{"formula": "gaseous ZnMe(SMe)", "case": "name: (methanethiolato)(methyl)zinc", "xc": "binary-encounter-Bethe (BEB) theory on G0W0 levels//ωB97X-D3(BJ)", "remark": "not checked against measurements", "electron energy at the peak of the ionization cross section [eV]": 71}
{"formula": "gaseous Al(EtCp)Me", "case": "name: (ethylcyclopentadienyl)(methyl)aluminium", "xc": "binary-encounter-Bethe (BEB) theory on G0W0 levels//ωB97X-D3(BJ)", "remark": "not checked against measurements", "electron energy at the peak of the ionization cross section [eV]": 67}
{"formula": "gaseous CHBr", "case": "name: bromomethylene", "xc": "binary-encounter-Bethe (BEB) theory on G0W0 levels//ωB97X-D3(BJ)", "remark": "not checked against measurements; a ground state's spin is unsure", "electron energy at the peak of the ionization cross section [eV]": 65}
{"formula": "gaseous MgCp(iPr)", "case": "name: (cyclopentadienyl)(isopropyl)magnesium", "xc": "binary-encounter-Bethe (BEB) theory on Hartree-Fock orbitals with an ωB97M-V threshold", "remark": "not checked against measurements", "electron energy at the peak of the ionization cross section [eV]": 70}
{"formula": "gaseous AsMe2(OtBu)", "case": "name: (tert-butoxy)dimethylarsine", "xc": "binary-encounter-Bethe (BEB) theory on Hartree-Fock orbitals with an ωB97M-V threshold", "remark": "not checked against measurements", "electron energy at the peak of the ionization cross section [eV]": 75}
{"formula": "gaseous SiF2(OH)", "case": "name: difluoro(hydroxo)silicon", "xc": "binary-encounter-Bethe (BEB) theory on G0W0 levels//ωB97X-D3(BJ)", "remark": "not checked against measurements", "electron energy at the peak of the ionization cross section [eV]": 100}
{"formula": "gaseous As(CF3)", "case": "name: (trifluoromethyl)arsenic", "xc": "binary-encounter-Bethe (BEB) theory on G0W0 levels//ωB97X-D3(BJ)", "remark": "not checked against measurements", "electron energy at the peak of the ionization cross section [eV]": 92}
{"formula": "gaseous SiPhF3", "case": "name: trifluoro(phenyl)silane", "xc": "binary-encounter-Bethe (BEB) theory on G0W0 levels//ωB97X-D3(BJ)", "remark": "not checked against measurements", "electron energy at the peak of the ionization cross section [eV]": 85}
{"formula": "gaseous TeH(NMe2)", "case": "name: (dimethylamido)hydridotellurium", "xc": "binary-encounter-Bethe (BEB) theory on G0W0 levels//ωB97X-D3(BJ)", "remark": "not checked against measurements", "electron energy at the peak of the ionization cross section [eV]": 64}
{"formula": "gaseous CClBr3", "case": "name: tribromochloromethane", "xc": "binary-encounter-Bethe (BEB) theory on G0W0 levels//ωB97X-D3(BJ)", "remark": "not checked against measurements", "electron energy at the peak of the ionization cross section [eV]": 64}
{"formula": "gaseous GeEt2Cl2", "case": "name: dichlorodiethylgermane", "xc": "binary-encounter-Bethe (BEB) theory on G0W0 levels//ωB97X-D3(BJ)", "remark": "not checked against measurements", "electron energy at the peak of the ionization cross section [eV]": 69}
{"formula": "gaseous P(OH)(OiPr)2", "case": "name: hydroxydiisopropoxyphosphine", "xc": "binary-encounter-Bethe (BEB) theory on G0W0 levels//ωB97X-D3(BJ)", "remark": "not checked against measurements", "electron energy at the peak of the ionization cross section [eV]": 78}
{"formula": "gaseous SiH2(OSiH3)", "case": "name: dihydrido(siloxo)silicon", "xc": "binary-encounter-Bethe (BEB) theory on G0W0 levels//ωB97X-D3(BJ)", "remark": "not checked against measurements", "electron energy at the peak of the ionization cross section [eV]": 68}
{"formula": "gaseous SnClBr3", "case": "name: tribromochlorotin", "xc": "binary-encounter-Bethe (BEB) theory on G0W0 levels//ωB97X-D3(BJ)", "remark": "not checked against measurements", "electron energy at the peak of the ionization cross section [eV]": 62}
{"formula": "gaseous PHCl", "case": "name: chlorohydridophosphorus", "xc": "binary-encounter-Bethe (BEB) theory on G0W0 levels//ωB97X-D3(BJ)", "remark": "not checked against measurements", "electron energy at the peak of the ionization cross section [eV]": 62}
{"formula": "gaseous GeCl2(thf)", "case": "name: dichloro(tetrahydrofuran)germanium", "xc": "binary-encounter-Bethe (BEB) theory on G0W0 levels//ωB97X-D3(BJ)", "remark": "not checked against measurements", "electron energy at the peak of the ionization cross section [eV]": 70}
{"formula": "gaseous AlCl2(dmae)", "case": "name: dichloro(2-dimethylaminoethoxo)aluminium", "xc": "binary-encounter-Bethe (BEB) theory on G0W0 levels//ωB97X-D3(BJ)", "remark": "not checked against measurements", "electron energy at the peak of the ionization cross section [eV]": 74}
{"formula": "gaseous Si(NH2)(OMe)", "case": "name: amido(methoxo)silicon", "xc": "binary-encounter-Bethe (BEB) theory on G0W0 levels//ωB97X-D3(BJ)", "remark": "not checked against measurements", "electron energy at the peak of the ionization cross section [eV]": 74}
{"formula": "gaseous InH(NH3)", "case": "name: amminehydridoindium", "xc": "binary-encounter-Bethe (BEB) theory on G0W0 levels//ωB97X-D3(BJ)", "remark": "not checked against measurements", "electron energy at the peak of the ionization cross section [eV]": 66}
{"formula": "gaseous SF3Cl", "case": "name: chlorotrifluorosulfur", "xc": "binary-encounter-Bethe (BEB) theory on G0W0 levels//ωB97X-D3(BJ)", "remark": "not checked against measurements", "electron energy at the peak of the ionization cross section [eV]": 98}
{"formula": "gaseous AlF3(PMe3)", "case": "name: trifluoro(trimethylphosphine)aluminium", "xc": "binary-encounter-Bethe (BEB) theory on G0W0 levels//ωB97X-D3(BJ)", "remark": "not checked against measurements", "electron energy at the peak of the ionization cross section [eV]": 86}
{"formula": "gaseous Ge(OMe)3", "case": "name: trimethoxogermanium", "xc": "binary-encounter-Bethe (BEB) theory on G0W0 levels//ωB97X-D3(BJ)", "remark": "not checked against measurements", "electron energy at the peak of the ionization cross section [eV]": 80}